Relaxed structures from a DFT study of interstitial H near the interface of orthorhombic HfO2(100) on amorphous SiO2

They can include metastable forms and reference structures, such as a clean host or a free molecule. Learned potentials proposed many of the starting structures, and made any amorphous part.

A periodic cell (HHf50O174Si37, net moment 1 μB), relaxed in r2SCAN:
262
Lattice="11.2608 0 0 0.0512 11.2991 0 0 0 25.829" pbc="T T T"
O 11.146 10.232 0.027
O 6.697 1.082 0.122
O 2.859 6.02 0.15
O 4.919 7.65 0.213
O 9.264 1.906 0.289
O 0.332 6.769 0.311
O 7.226 8.85 0.269
O 4.849 4.146 0.403
O 2.434 10.922 0.378
Hf 2.396 1.843 0.941
Hf 9.067 4.116 0.941
Hf 1.082 4.963 0.952
Hf 3.536 9.303 1.086
Hf 11.243 8.581 1.177
Hf 6.799 10.7 1.244
Hf 5.869 2.795 1.336
Hf 4.607 5.877 1.275
Hf 10.418 0.616 1.429
Hf 8.188 7.383 1.396
O 8.748 10.704 1.738
O 4.22 1.593 1.77
O 10.858 3.684 1.831
O 6.546 6.184 1.857
O 1.845 8.418 1.878
O 0.946 1.089 2.443
O 7.665 3.319 2.401
O 2.011 3.394 2.42
O 5.319 10.05 2.392
O 9.889 7.901 2.543
O 3.204 5.566 2.642
O 8.852 5.587 2.562
O 4.146 7.88 2.638
O 6.462 1.016 2.702
O 10.991 10.192 2.663
O 0.713 6.102 2.933
O 5.285 3.992 3.016
O 7.48 8.616 2.996
O 3.017 10.665 3.008
O 9.763 1.616 3.109
Hf 4.596 0.512 3.592
Hf 0.259 2.839 3.601
Hf 7.027 5.096 3.627
Hf 2.411 7.298 3.603
Hf 9.237 9.659 3.701
Hf 7.914 1.81 4
Hf 3.413 4.058 3.997
Hf 10.26 6.279 4.003
Hf 5.631 8.555 3.953
Hf 1.26 10.835 3.966
O 3.468 1.957 4.432
O 10.291 4.215 4.504
O 5.793 6.491 4.462
O 1.234 8.744 4.483
O 8.055 11.049 4.51
O 0.5 1.285 5.011
O 7.262 3.556 5.032
O 9.52 8.077 5.037
O 5.038 10.315 5.012
O 2.726 5.802 5.096
O 1.661 3.535 5.196
O 8.427 5.806 5.19
O 3.917 8.044 5.23
O 10.667 10.341 5.241
O 6.143 1.293 5.272
O 4.642 4.243 5.702
O 0.156 6.507 5.714
O 6.907 8.785 5.684
O 2.445 11.035 5.704
O 9.112 2.012 5.75
Hf 0.062 8.603 6.247
Hf 2.295 1.793 6.252
Hf 9.062 4.07 6.271
Hf 4.549 6.317 6.254
Hf 6.825 10.858 6.256
Hf 10.322 0.63 6.596
Hf 5.831 2.865 6.628
Hf 1.342 5.109 6.63
Hf 8.083 7.397 6.575
Hf 3.634 9.635 6.591
O 4.121 1.707 7.129
O 6.392 6.199 7.09
O 1.903 8.498 7.098
O 8.643 10.769 7.14
O 10.88 3.951 7.154
O 0.839 1.13 7.582
O 9.863 7.925 7.62
O 5.407 10.186 7.646
O 7.607 3.419 7.684
O 3.134 5.633 7.66
O 8.741 5.66 7.817
O 4.256 7.937 7.834
O 11.005 10.175 7.808
O 6.501 1.147 7.904
O 1.967 3.382 7.883
O 0.753 6.238 8.329
O 7.506 8.514 8.329
O 3.066 10.744 8.334
O 9.741 1.721 8.416
O 5.233 3.942 8.386
Hf 2.473 7.404 8.831
Hf 4.721 0.619 8.911
Hf 0.184 2.872 8.939
Hf 6.915 5.187 8.88
Hf 9.196 9.7 8.855
Hf 1.231 10.838 9.136
Hf 10.161 6.392 9.17
Hf 7.892 1.899 9.307
Hf 3.399 4.032 9.288
Hf 5.692 8.668 9.258
O 5.677 6.59 9.655
O 1.232 8.758 9.654
O 3.471 1.936 9.791
O 10.288 4.337 9.832
O 8.178 11.178 9.894
O 0.633 1.252 10.116
O 2.707 5.841 10.218
O 9.562 8.138 10.211
O 5.063 10.406 10.288
O 7.26 3.673 10.351
O 8.373 5.936 10.378
O 10.675 10.352 10.354
O 6.133 1.412 10.545
O 3.862 8.177 10.504
O 1.623 3.549 10.589
O 4.623 4.344 10.984
O 0.047 6.585 10.996
O 6.954 8.913 10.951
O 2.345 10.864 11.032
O 9.114 2.176 11.118
Hf 4.447 6.379 11.404
Hf 0.155 8.654 11.422
Hf 2.313 1.613 11.515
Hf 8.959 4.23 11.489
Hf 6.736 10.928 11.63
Hf 10.032 0.444 11.672
Hf 1.227 5.243 11.798
Hf 8.203 7.523 11.811
Hf 5.748 3 12.018
O 6.362 6.343 12.12
Hf 3.459 9.518 12.082
O 1.869 8.375 12.326
O 10.82 3.967 12.475
O 8.476 11.052 12.528
O 0.356 1.468 12.614
O 2.992 5.813 12.786
O 9.868 8.169 12.843
O 8.751 5.771 12.964
O 10.99 10.3 12.96
O 3.33 0.769 13.133
O 6.04 1.223 13.076
O 4.603 7.719 13.132
O 5.18 10.297 13.089
O 1.925 3.287 13.25
O 7.429 3.76 13.178
Si 0.312 2.872 13.379
Si 6.084 7.196 13.541
O 7.284 8.229 13.528
O 4.558 3.434 13.635
O 0.785 5.872 13.728
Si 4.791 0.461 13.784
Si 10.269 9.261 13.987
Si 7.771 5.094 14.105
Si 2.266 6.115 14.269
O 2.637 9.89 14.308
Si 3.169 3.512 14.393
H 2.388 10.828 14.351
O 6.444 5.968 14.581
O 11.023 2.695 14.841
O 0.245 8.66 14.847
O 2.55 7.441 15.147
O 9.136 9.606 15.088
O 2.86 4.897 15.161
Si 1.78 8.839 15.264
O 4.778 0.651 15.418
O 2.857 2.34 15.48
O 8.656 4.957 15.457
O 0.417 0.286 15.944
Si 11.065 1.772 16.16
Si 4.109 1.819 16.362
O 9.442 7.349 16.413
O 5.045 3.148 16.531
O 9.516 1.555 16.565
Si 9.12 8.936 16.58
Si 9.365 5.755 16.684
O 1.709 9.461 16.768
O 10.779 5.018 17.007
Si 0.493 10.472 17.159
O 0.589 2.643 17.271
O 7.492 3.062 17.283
O 7.694 9.14 17.368
O 10.336 9.694 17.373
Si 6.038 3.568 17.735
Si 8.696 2.155 17.817
O 3.678 1.381 17.872
Si 11.069 3.817 18.073
O 6.081 5.14 18.139
O 8.618 5.553 18.09
O 0.737 0.051 18.484
O 8.078 0.919 18.635
O 9.73 3.084 18.662
Si 7.025 8.897 18.853
O 5.577 2.727 19.036
Si 7.324 5.797 18.987
O 5.417 9.046 19.157
Si 4.258 1.844 19.336
O 0.694 4.332 19.294
O 7.281 7.37 19.256
O 1.288 6.9 19.661
O 7.76 9.916 19.868
Si 8.396 0.068 19.962
O 0.562 9.367 20.016
Si 0.302 10.943 19.974
O 4.713 0.537 20.143
O 10.014 11.216 20.166
Si 1.168 5.433 20.343
O 3.298 2.666 20.372
O 7.475 5.068 20.415
O 3.073 8.734 20.43
Si 1.54 8.231 20.553
Si 4.681 8.782 20.601
O 2.63 5.103 20.912
O 1.01 0.477 21.106
O 7.875 0.903 21.213
O 5.083 4.376 21.168
O 5.193 7.424 21.323
Si 3.575 3.914 21.409
O 0.172 5.516 21.622
Si 4.687 0.174 21.726
Si 6.578 4.629 21.683
O 5.089 9.908 21.699
O 1.028 7.945 22.067
O 7.208 3.272 22.265
O 3.254 0.409 22.367
Si 7.205 1.678 22.421
Si 1.69 0.677 22.543
O 5.712 1.087 22.58
O 6.488 5.771 22.83
Si 0.43 6.612 22.797
Si 5.454 7.02 22.875
O 3.398 3.682 23.009
O 1.408 2.159 23.126
O 4.067 6.695 23.62
O 10.332 6.751 23.649
O 1.206 10.9 23.64
O 8.095 1.4 23.75
O 6.164 8.22 23.725
O 1.599 6.209 23.822
Si 2.529 2.862 24.112
Si 2.8 6.959 24.632
O 3.32 1.742 24.942
O 2.629 8.487 25.132
Si 7.901 1.923 25.242
Si 10.133 6.43 25.242
Si 5.854 8.684 25.224
Si 1.131 11.073 25.229
O 1.878 3.584 25.47
O 10.63 4.782 25.495
O 7.408 3.424 25.593
O 5.182 10.11 25.604
O 0.578 1.244 25.748
O 8.588 5.887 25.791
O 9.633 7.98 25.826

A periodic cell (HHf50O174Si37, charge +1), relaxed in r2SCAN:
262
Lattice="11.2608 0 0 0.0512 11.2991 0 0 0 25.829" pbc="T T T"
O 11.144 10.237 0.029
O 6.691 1.082 0.136
O 2.847 6.022 0.167
O 4.914 7.654 0.209
O 9.258 1.906 0.295
O 0.315 6.763 0.319
O 7.219 8.847 0.262
O 4.841 4.141 0.417
O 2.433 10.923 0.381
Hf 2.398 1.845 0.931
Hf 9.062 4.112 0.934
Hf 1.069 4.953 0.93
Hf 3.53 9.295 1.065
Hf 11.239 8.582 1.169
Hf 6.796 10.692 1.24
Hf 5.869 2.791 1.34
Hf 4.605 5.881 1.267
Hf 10.417 0.616 1.425
Hf 8.185 7.385 1.389
O 8.747 10.703 1.743
O 4.217 1.591 1.774
O 10.854 3.683 1.83
O 6.542 6.185 1.862
O 1.838 8.423 1.883
O 0.944 1.092 2.444
O 7.667 3.319 2.406
O 2.014 3.399 2.423
O 5.311 10.055 2.387
O 9.886 7.902 2.538
O 8.853 5.587 2.561
O 4.144 7.886 2.631
O 6.463 1.012 2.718
O 3.231 5.571 2.662
O 10.99 10.192 2.671
O 0.721 6.101 2.937
O 5.292 3.973 3.037
O 7.476 8.627 2.992
O 3.012 10.671 3.023
O 9.763 1.616 3.114
Hf 4.588 0.512 3.584
Hf 0.262 2.839 3.593
Hf 7.027 5.094 3.619
Hf 2.408 7.299 3.59
Hf 9.233 9.66 3.693
Hf 5.624 8.563 3.938
Hf 7.916 1.809 3.999
Hf 3.418 4.055 3.996
Hf 10.263 6.279 3.99
Hf 1.254 10.837 3.966
O 3.476 1.956 4.453
O 10.293 4.216 4.505
O 5.795 6.497 4.465
O 1.237 8.743 4.492
O 8.068 11.053 4.527
O 0.5 1.287 5.014
O 7.269 3.557 5.041
O 9.526 8.075 5.029
O 5.042 10.321 5.008
O 2.733 5.807 5.104
O 1.664 3.537 5.204
O 8.426 5.809 5.184
O 3.917 8.057 5.227
O 6.151 1.295 5.304
O 10.67 10.335 5.265
O 4.649 4.246 5.715
O 0.161 6.505 5.718
O 6.909 8.794 5.678
O 2.444 11.042 5.718
O 9.118 2.016 5.758
Hf 4.559 6.326 6.233
Hf 0.073 8.592 6.243
Hf 2.291 1.794 6.252
Hf 9.067 4.071 6.252
Hf 6.828 10.853 6.254
Hf 10.315 0.628 6.596
Hf 5.834 2.87 6.63
Hf 1.361 5.113 6.624
Hf 8.084 7.405 6.552
Hf 3.635 9.646 6.58
O 6.394 6.208 7.093
O 1.914 8.514 7.113
O 4.111 1.729 7.172
O 10.893 3.965 7.152
O 8.634 10.782 7.172
O 0.828 1.128 7.582
O 9.858 7.926 7.603
O 5.39 10.209 7.637
O 7.606 3.43 7.693
O 3.156 5.636 7.671
O 8.738 5.659 7.794
O 4.277 7.946 7.82
O 1.988 3.377 7.901
O 10.981 10.175 7.852
O 6.506 1.153 7.95
O 0.776 6.239 8.331
O 7.503 8.536 8.32
O 9.736 1.748 8.418
O 5.243 3.939 8.414
O 3.063 10.773 8.372
Hf 2.526 7.391 8.821
Hf 4.722 0.642 8.92
Hf 0.18 2.876 8.906
Hf 6.914 5.209 8.87
Hf 9.182 9.701 8.871
Hf 10.163 6.369 9.104
Hf 1.22 10.795 9.142
Hf 7.893 1.955 9.305
Hf 3.422 4.036 9.304
Hf 5.68 8.689 9.25
O 1.241 8.723 9.622
O 5.672 6.59 9.66
O 10.257 4.321 9.791
O 3.523 1.962 9.95
O 8.303 11.255 9.964
O 0.611 1.224 10.091
O 2.726 5.823 10.233
O 9.587 8.104 10.166
O 5.138 10.443 10.242
O 7.272 3.726 10.383
O 8.372 5.972 10.36
O 3.867 8.183 10.509
O 10.705 10.298 10.471
O 6.169 1.464 10.595
O 1.599 3.533 10.589
O 7.007 8.96 10.906
O 4.636 4.301 11.034
O 11.264 6.495 10.982
O 9.095 2.238 11.139
O 2.272 10.834 11.107
Hf 0.176 8.504 11.329
Hf 4.461 6.397 11.406
Hf 2.188 1.577 11.463
Hf 9.01 4.308 11.467
Hf 9.904 0.477 11.619
Hf 6.709 10.956 11.641
Hf 1.276 5.233 11.826
Hf 8.212 7.579 11.779
Hf 5.909 3.072 12.08
O 6.382 6.384 12.12
O 1.819 8.231 12.299
Hf 3.367 9.492 12.262
O 10.818 3.998 12.486
O 0.307 1.5 12.575
O 8.452 11.047 12.567
O 3.035 5.811 12.804
O 9.876 8.414 12.772
O 3.478 1.052 12.925
O 8.807 5.874 12.965
O 6.104 1.289 13.101
O 4.618 7.761 13.128
O 5.162 10.387 13.053
O 1.909 3.311 13.225
O 7.485 3.86 13.172
O 10.906 10.588 13.293
Si 0.296 2.893 13.385
Si 6.107 7.256 13.533
O 7.293 8.304 13.483
O 4.561 3.441 13.571
O 0.816 5.862 13.736
Si 4.792 0.552 13.75
H 0.375 11.029 13.757
Si 7.838 5.197 14.115
Si 10.258 9.263 14.096
O 2.638 9.901 14.119
Si 2.295 6.126 14.289
Si 3.178 3.519 14.362
O 6.502 6.05 14.585
O 11.019 2.675 14.842
O 0.307 8.676 14.799
O 2.578 7.45 15.143
Si 1.89 8.914 15.147
O 2.895 4.894 15.153
O 9.116 9.537 15.18
O 4.756 0.697 15.375
O 2.842 2.35 15.437
O 8.704 4.99 15.456
O 0.378 0.277 15.93
Si 11.027 1.758 16.173
Si 4.081 1.84 16.348
O 5.013 3.175 16.519
O 9.525 7.324 16.479
O 9.473 1.552 16.555
Si 9.397 5.735 16.732
Si 9.183 8.898 16.685
O 1.812 9.512 16.666
O 10.786 4.967 17.049
Si 0.586 10.456 17.137
O 0.561 2.593 17.298
O 7.465 3.078 17.259
O 10.441 9.658 17.389
O 7.767 9.105 17.469
Si 6.012 3.585 17.728
O 3.656 1.388 17.849
Si 8.642 2.144 17.81
Si 11.047 3.761 18.117
O 8.607 5.538 18.108
O 6.074 5.153 18.155
O 0.915 11.297 18.475
O 7.991 0.915 18.617
O 9.687 3.045 18.674
Si 7.048 8.875 18.934
O 5.554 2.728 19.017
Si 7.321 5.781 19.023
O 5.431 9.009 19.17
Si 4.24 1.838 19.319
O 0.667 4.264 19.343
O 7.311 7.348 19.344
O 1.22 6.861 19.656
Si 8.397 0.086 19.942
O 7.746 9.934 19.937
Si 0.318 10.925 19.937
O 0.519 9.343 20.038
O 10.028 11.248 19.992
O 4.701 0.524 20.114
O 3.282 2.658 20.356
O 7.473 5.017 20.431
Si 1.143 5.399 20.356
O 3.042 8.683 20.37
Si 1.506 8.196 20.537
Si 4.644 8.744 20.586
O 2.623 5.1 20.899
O 0.972 0.453 21.11
O 7.975 0.946 21.215
O 5.074 4.355 21.167
O 5.153 7.394 21.325
Si 3.562 3.904 21.395
O 0.166 5.477 21.649
Si 4.671 0.155 21.696
Si 6.564 4.603 21.699
O 5.015 9.878 21.685
O 1.038 7.909 22.066
O 3.249 0.445 22.343
O 7.178 3.252 22.307
Si 7.223 1.654 22.417
Si 1.678 0.67 22.531
O 5.746 1.018 22.536
O 6.471 5.757 22.834
Si 0.425 6.591 22.803
Si 5.435 7.004 22.874
O 3.379 3.673 22.996
O 1.385 2.148 23.126
O 4.055 6.681 23.636
O 10.323 6.751 23.649
O 1.221 10.89 23.64
O 6.149 8.213 23.714
O 8.09 1.373 23.763
O 1.582 6.192 23.845
Si 2.514 2.853 24.097
Si 2.787 6.95 24.637
O 3.312 1.741 24.936
O 2.614 8.48 25.137
Si 7.895 1.916 25.244
Si 10.121 6.431 25.237
Si 5.85 8.684 25.211
Si 1.132 11.074 25.224
O 1.871 3.58 25.461
O 10.618 4.777 25.488
O 7.402 3.418 25.597
O 5.179 10.109 25.598
O 0.577 1.244 25.749
O 8.579 5.887 25.792
O 9.626 7.983 25.822

A periodic cell (HHf50O174Si37, charge +1), relaxed in r2SCAN:
262
Lattice="11.2608 0 0 0.0512 11.2991 0 0 0 25.829" pbc="T T T"
O 11.149 10.243 0.023
O 6.697 1.092 0.139
O 2.859 6.027 0.162
O 4.923 7.658 0.209
O 9.262 1.921 0.31
O 0.326 6.771 0.32
O 7.226 8.854 0.267
O 4.841 4.144 0.427
O 2.437 10.926 0.379
Hf 2.403 1.848 0.935
Hf 9.069 4.124 0.944
Hf 1.078 4.962 0.936
Hf 3.534 9.296 1.061
Hf 11.244 8.59 1.167
Hf 6.798 10.7 1.241
Hf 4.609 5.888 1.27
Hf 10.422 0.622 1.425
Hf 5.873 2.797 1.35
Hf 8.191 7.389 1.391
O 8.749 10.707 1.746
O 4.22 1.595 1.782
O 10.862 3.693 1.838
O 6.547 6.186 1.865
O 1.843 8.427 1.884
O 0.946 1.096 2.445
O 7.671 3.325 2.418
O 2.019 3.399 2.434
O 5.319 10.058 2.393
O 9.891 7.908 2.541
O 8.857 5.593 2.567
O 4.149 7.888 2.633
O 6.466 1.018 2.721
O 3.23 5.572 2.66
O 10.996 10.196 2.664
O 0.724 6.107 2.943
O 5.295 3.975 3.047
O 7.48 8.622 3
O 3.017 10.675 3.023
O 9.766 1.619 3.119
Hf 4.593 0.514 3.589
Hf 0.264 2.844 3.597
Hf 7.028 5.099 3.627
Hf 2.413 7.301 3.592
Hf 9.235 9.666 3.691
Hf 5.628 8.561 3.944
Hf 7.919 1.814 4.005
Hf 3.42 4.058 4.002
Hf 10.265 6.284 3.994
Hf 1.26 10.84 3.962
O 3.481 1.956 4.465
O 10.296 4.222 4.512
O 5.791 6.496 4.471
O 1.242 8.747 4.495
O 8.062 11.054 4.527
O 0.506 1.287 5.013
O 9.526 8.08 5.037
O 5.042 10.319 5.014
O 7.268 3.562 5.051
O 2.731 5.807 5.106
O 1.666 3.536 5.213
O 8.426 5.814 5.188
O 3.916 8.055 5.233
O 10.665 10.342 5.242
O 6.145 1.297 5.31
O 4.646 4.245 5.725
O 0.16 6.508 5.724
O 6.908 8.79 5.688
O 2.446 11.04 5.722
O 9.119 2.022 5.761
Hf 4.553 6.324 6.246
Hf 0.069 8.601 6.235
Hf 2.293 1.791 6.255
Hf 9.063 4.079 6.259
Hf 6.824 10.854 6.257
Hf 10.322 0.63 6.58
Hf 5.834 2.87 6.642
Hf 1.354 5.114 6.627
Hf 8.086 7.403 6.564
Hf 3.638 9.639 6.587
O 6.397 6.204 7.096
O 1.905 8.521 7.125
O 4.103 1.737 7.204
O 10.892 3.947 7.154
O 8.635 10.791 7.166
O 0.824 1.13 7.576
O 9.86 7.936 7.625
O 5.392 10.204 7.648
O 7.611 3.422 7.701
O 3.142 5.633 7.67
O 8.752 5.663 7.805
O 4.261 7.939 7.831
O 11.002 10.169 7.795
O 1.982 3.369 7.915
O 6.499 1.147 7.953
O 0.758 6.234 8.336
O 7.501 8.528 8.333
O 9.743 1.721 8.435
O 5.239 3.942 8.415
O 3.069 10.777 8.37
Hf 2.485 7.396 8.835
Hf 9.197 9.706 8.847
Hf 4.721 0.634 8.932
Hf 0.165 2.885 8.902
Hf 6.926 5.201 8.869
Hf 1.22 10.779 9.112
Hf 10.162 6.409 9.154
Hf 7.899 1.918 9.318
Hf 3.412 4.035 9.299
Hf 5.683 8.666 9.252
O 5.675 6.577 9.658
O 1.217 8.74 9.655
O 10.269 4.333 9.809
O 3.549 1.954 10.036
O 8.238 11.203 9.973
O 0.672 1.231 10.076
O 2.712 5.806 10.219
O 9.555 8.151 10.216
O 5.097 10.416 10.256
O 10.676 10.362 10.336
O 7.266 3.701 10.377
O 8.371 5.957 10.363
O 3.852 8.15 10.491
O 6.166 1.441 10.59
O 1.585 3.53 10.597
O 4.639 4.296 11.017
O 11.252 6.551 10.998
O 6.946 8.913 10.954
O 9.098 2.2 11.142
O 2.312 10.851 11.124
Hf 2.114 1.594 11.444
Hf 4.449 6.359 11.392
Hf 0.109 8.645 11.416
Hf 9.001 4.264 11.464
Hf 6.69 10.908 11.632
Hf 9.891 0.396 11.664
Hf 1.215 5.259 11.819
Hf 8.196 7.526 11.815
Hf 5.891 3.052 12.037
O 6.355 6.317 12.127
Hf 3.377 9.403 12.183
O 1.814 8.215 12.271
O 10.803 3.982 12.486
O 0.252 1.468 12.577
O 8.387 11.056 12.606
O 3.008 5.779 12.78
O 9.853 8.15 12.858
O 10.937 10.285 12.909
O 8.744 5.772 12.956
O 5.972 1.256 13.059
O 4.599 7.714 13.109
O 5.138 10.333 13.085
O 1.871 3.23 13.241
O 7.431 3.769 13.199
O 3.264 0.837 13.257
Si 0.247 2.856 13.39
O 4.459 3.308 13.487
Si 6.075 7.184 13.541
O 7.262 8.228 13.525
H 2.693 0.139 13.735
O 0.806 5.833 13.745
Si 4.818 0.456 13.85
Si 10.294 9.246 13.998
Si 7.787 5.118 14.122
O 2.661 9.895 14.1
Si 2.292 6.108 14.271
Si 3.136 3.473 14.361
O 6.437 5.96 14.584
O 10.963 2.669 14.847
O 0.312 8.677 14.789
O 2.904 4.869 15.127
O 2.582 7.447 15.103
Si 1.88 8.911 15.12
O 9.176 9.599 15.107
O 4.8 0.671 15.458
O 2.851 2.33 15.48
O 8.675 4.968 15.456
O 0.39 0.292 15.938
Si 11.013 1.752 16.181
Si 4.099 1.85 16.39
O 9.489 7.344 16.397
O 5.028 3.188 16.512
O 9.468 1.536 16.598
Si 9.197 8.932 16.605
O 1.834 9.517 16.637
Si 9.389 5.761 16.693
O 10.787 5.003 17.012
Si 0.6 10.452 17.115
O 0.551 2.619 17.285
O 7.471 3.105 17.257
O 7.781 9.147 17.409
O 10.456 9.648 17.36
Si 6.022 3.622 17.721
Si 8.646 2.18 17.831
O 3.673 1.412 17.888
Si 11.052 3.805 18.09
O 6.083 5.194 18.122
O 8.621 5.577 18.086
O 0.957 11.269 18.465
O 7.967 0.989 18.669
O 9.694 3.1 18.668
Si 7.072 8.915 18.882
O 5.554 2.79 19.023
Si 7.332 5.821 18.992
O 5.456 9.057 19.156
Si 4.265 1.876 19.348
O 0.684 4.318 19.305
O 7.319 7.388 19.298
O 1.259 6.9 19.658
O 10.005 0.007 19.944
Si 8.42 0.109 19.943
O 7.794 9.949 19.893
Si 0.34 10.944 19.928
O 4.755 0.571 20.135
O 0.516 9.363 20.083
Si 1.158 5.433 20.342
O 3.293 2.675 20.385
O 7.469 5.058 20.401
O 3.066 8.734 20.373
Si 1.534 8.229 20.551
Si 4.674 8.783 20.575
O 2.627 5.117 20.906
O 0.992 0.479 21.101
O 5.079 4.38 21.179
O 8.006 0.9 21.263
O 5.173 7.426 21.313
Si 3.569 3.929 21.414
O 0.171 5.508 21.63
Si 4.701 0.182 21.712
Si 6.581 4.626 21.677
O 5.058 9.908 21.682
O 1.084 7.918 22.082
O 3.268 0.452 22.343
O 7.211 3.267 22.256
Si 7.247 1.673 22.421
Si 1.696 0.685 22.524
O 5.763 1.052 22.562
O 6.493 5.778 22.818
Si 0.444 6.602 22.8
Si 5.45 7.022 22.861
O 3.39 3.699 23.015
O 1.404 2.161 23.125
O 4.069 6.692 23.624
O 1.232 10.905 23.634
O 10.344 6.76 23.651
O 6.16 8.225 23.714
O 8.11 1.418 23.773
O 1.595 6.184 23.844
Si 2.525 2.865 24.106
Si 2.801 6.951 24.629
O 3.321 1.749 24.943
O 2.625 8.481 25.134
Si 10.133 6.437 25.238
Si 5.859 8.69 25.212
Si 1.137 11.082 25.219
Si 7.9 1.935 25.258
O 1.877 3.585 25.472
O 10.627 4.784 25.495
O 7.402 3.434 25.615
O 5.186 10.114 25.601
O 0.582 1.25 25.75
O 8.588 5.894 25.794
O 9.633 7.988 25.824
